First-principles data

TaV [P4/nmm, No. 129], 2 + 2 superlattice; PBEsol; average volume per atom 15.4 Å^3/atom
TiNbMoAl [P4mm, No. 99]; BLYP; average volume per atom 17.1 Å^3/atom
Ga7P2As5 [R3m, No. 160]; r2SCAN; average volume per atom 22.0 Å^3/atom
MgRhPdGa [F-43m, No. 216]; r2SCAN+SOC; average volume per atom 14.3 Å^3/atom
AgZn2InSe4 [I-42m, No. 121]; HSE06; average volume per atom 25.6 Å^3/atom
ScSbF6 [C2/m, No. 12]; PBEsol; average volume per atom 18.4 Å^3/atom
La2PdAl6 [P-3m1]; r2SCAN; average volume per atom 20.7 Å^3/atom
PtCu [P4/nmm]; PET-MAD-S 1.6 (machine-learned potential); average volume per atom 13.5 Å^3/atom